With rev-vdW-DF2//r2SCAN+rVV10, we obtain for the reaction Zn(OH)2* → Zn vacancy + Zn(OH)2(g) at a top Zn atom (originally bonded to 4 F and 1 O) on fluorinated w-ZnO(10-10) (11.9 F/nm²) (surface unit cell of 1.34 nm²) (remark: not checked against measurements; the surface is metastable, as it has a lower form) a desorption energy of the etching product of 2.74 eV.
Calculations on the reaction Al(HCOO)2* + F* → Al vacancy + AlF(HCOO)2(g) at a top Al atom (originally bonded to 3 F and 3 O) on fluorinated α-Al2O3(0001), θ(F) = 10.2 nm⁻² (1.37 nm² supercell with the surface rebuilt) with r2SCAN+rVV10 (remark: not checked against measurements; the starting site has a lower form; the surface has many rebuilt forms, and lower ones may exist) yield a desorption energy of the etching product of 5.98 eV.
Calculations on the reaction Ga(py)* + 3 F* → Ga vacancy + GaF3(py)(g) (py = pyridine) at a top Ga atom (originally bonded to 3 F and 2 O) on fluorinated β-phase Ga2O3(010) with 11.6 F per square nanometre (surface unit cell of 1.37 nm²) with r2SCAN+rVV10 (remark: not checked against measurements; the surface is metastable, as it has a lower form) yield a desorption energy of the etching product of 5.26 eV.
With RPBE//r2SCAN+rVV10, we obtain for the reaction Cu(TMEDA)* + 2 Cl* → Cu vacancy + CuCl2(TMEDA)(g) (TMEDA = tetramethylethylenediamine) at a top Cu atom (originally bonded to 4 Cl) on CuCl2(001) (1.67 nm² cell) (remark: not checked against measurements; a lower magnetic state may exist; a state may be metastable; its electronic state is in doubt) a desorption energy of the etching product of -0.03 eV.
Calculations on the reaction HfI2* + 2 Cl* → Hf vacancy + HfCl2I2(g) at a top Hf atom (originally bonded to 4 O and 3 Cl) on chlorinated monoclinic HfO2(-111), with 9.2 Cl per nm² (1.31 nm² cell) with RPBE//r2SCAN+rVV10 (remark: not checked against measurements; includes the strain of a crowded layer; may include a rearrangement of the surface) yield a desorption energy of the etching product of -0.76 eV.
With r2SCAN+rVV10, we obtain for the reaction Mg(Me2amd)* + Cl* → Mg vacancy + MgCl(Me2amd)(g) (Me2amd = N,N'-dimethylacetamidinate) at a top Mg atom (originally bonded to 5 Cl) on MgCl2 (10-14) (surface unit cell of 1.56 nm²) (remark: not checked against measurements) a desorption energy of the etching product of 3.08 eV.
With HSE06-D3(BJ)//r2SCAN+rVV10, we obtain for the reaction InCl3(CO)2* + 3 H* (on O) → In vacancy holding 3 H + InCl3(CO)2(g) at a top In atom (originally bonded to 5 O) on In2O3 (bixbyite), (111) surface, no adsorbates (surface unit cell of 1.78 nm²) (remark: not checked against measurements; a state may be metastable) a desorption energy of the etching product of 2.56 eV.
With ωB97M-V//r2SCAN+rVV10, we obtain for the reaction Al(TMEDA)* + 3 F* → Al vacancy + AlF3(TMEDA)(g) (TMEDA = tetramethylethylenediamine) at a top Al atom (originally bonded to 5 F) on α-AlF3(01-12), 5c site (surface unit cell of 1.92 nm²) (remark: not checked against measurements) a desorption energy of the etching product of 6.09 eV.
With r2SCAN+rVV10, we obtain for the reaction Hf(C2H5)2* + 2 F* → Hf vacancy + HfF2(C2H5)2(g) at a top Hf atom (originally bonded to 6 F) on HfF4 (100) (surface unit cell of 1.52 nm²) (remark: not checked against measurements) a desorption energy of the etching product of 3.41 eV.
With rev-vdW-DF2//r2SCAN+rVV10, we obtain for the reaction Ni(OCH3)2* + 2 H* (on O) → Ni vacancy holding 2 H + Ni(OCH3)2(g) at a top Ni atom (originally bonded to 5 O) on bare NiO(100) (1.38 nm² cell) (remark: not checked against measurements; another spin state is close in energy) a desorption energy of the etching product of 2.22 eV.
With RPBE//r2SCAN+rVV10, we obtain for the reaction La(NMe2)2* + F* → La vacancy + LaF(NMe2)2(g) at a top La atom (originally bonded to 9 F) on LaF3 (0001) (surface unit cell of 1.33 nm²) (remark: not checked against measurements; a state may be metastable) a desorption energy of the etching product of 1.57 eV.
With ωB97M-V//r2SCAN+rVV10, we obtain for the reaction GaCl* + 2 F* → Ga vacancy + GaF2Cl(g) at a top Ga atom (originally bonded to 5 F) on amorphous GaF3 (surface unit cell of 1.39 nm²) (remark: not checked against measurements; one site of one small amorphous model) a desorption energy of the etching product of 2.96 eV.